First-principles data

vanadium-doped SiGe (F-43m) with a dopant concentration of 3.7×10²⁰ atoms/cm³ (1.56% of the germanium replaced) (ordered alloy supercell, periodic charge-neutral doping, pristine r2SCAN lattice constants, SOC not included) was studied in TASK on r2SCAN geometries (remark: the same calculation in HSE06 missed its lab check), where its optical effective mass of the undoped host at the same hole concentration in the rigid-band approximation equals 0.273 m0 and its unscreened plasma energy of the undoped host in the rigid-band approximation at the same hole concentration equals 1.36 eV. CH2OH adsorbed on Al/Cu-terminated θ-CuAl2 (101) slab was studied in rev-vdW-DF2 (remark: this method missed its lab check), where its ΔEf (vs. CH4(g), H2O(g), H2(g)) equals 1.01 eV. Within rev-vdW-DF2, the reaction 1/3 [CuCl]3(g) + 1/4 (CH3)2NNH2(g) → Cu(s) + 1/4 CH2NH(g) + 1/4 HCN(g) + HCl(g) (remark: this method missed its lab check, putting depositions too far uphill) is found to have an E_elec(products) − E_elec(reactants) of 0.32 eV, a reaction free energy ΔG(T = 200 °C, pi = 1 bar for each gas) of -0.39 eV, a reaction free energy ΔG(T = 300 °C, pi = 1 bar for each gas) of -0.51 eV and a reaction free energy ΔG(T = 400 °C, pi = 1 bar for each gas) of -0.63 eV. A defect pair of lanthanum substituting for aluminum and a native oxygen interstitial in α-aluminum oxide (space group R-3c) (charge state +2, total spin 1, approximate point group C1) was studied in HSE06, where its total spin population on the Al atoms equals -0.01 electrons, its total spin population on the La atoms equals 0.02 electrons and its total spin population on the O atoms equals 1.99 electrons. A Zn atom (neighbours O at 1.89, 1.96, 1.96 and 1.99 Å; nearest metal Ga at 2.83 Å) in amorphous Ga-Zn mixed oxide with a molar Ga-to-Zn ratio of 2:1 (melt-quench model no. 6, without defects) was studied in LAK ΔSCF on r2SCAN geometries (remark: not checked against measurements; a learned potential made the glass), where its Zn 2p binding energy relative to the average for zinc in the defect-free film equals -0.14 eV. Mg/Zr co-substituted wurtzite-type AlN with cation fractions x_Mg = 12.5% and x_Zr = 12.5% and the dopants segregated into completely filled [0001] columns (Al36Mg6Zr6N48 supercell, zero stress) was studied in HSE06 on r2SCAN+rVV10 geometries (remark: this method missed its lab check), where its theoretical electronic band gap (counting any defect levels) equals 4.43 eV. Within r²SCAN, a Si vacancy with added 3 H near the interface of pseudomorphic Si0.75Ge0.25 on Si(001) (3.4 Å from interface 1 on the Si0.75Ge0.25 side) (remark: one site in one model; this method missed its lab check) is found to have a length of the Si-H bond, charge 0 of 1.476 angstrom, a harmonic ν(Si-H) at charge state 0 of 2246 cm-1, an anharmonic Si–H stretching frequency, charge state 0 of 2167 cm-1, a harmonic ω(Si-D) at charge state 0 of 1616 cm-1 and a Si-D local vibrational mode (LVM) frequency with anharmonic correction, charge state 0 of 1575 cm-1. An ordered monolayer of the phosphonic acid C6H7O3P (R-PO(OH)2 → RPO3H* + H*, R = phenyl, H* on a surface anion) on bare hexagonal La2O3(0001) (areal density 4.99 nm⁻², 2-molecule supercell) was studied in rev-vdW-DF2 (remark: this kind of calculation missed its lab check; protons moved, so the layer isn't quite the equation's product; includes a rearrangement of the surface), where its coating thickness t (highest atom of the surface before coating to highest atom of the monolayer, H ignored) equals 6.9 angstrom.